Simulation summary

- Ti₂Te₂S [P-3m1, no. 164]: rev-vdW-DF2 calculated E_gap 0.00 eV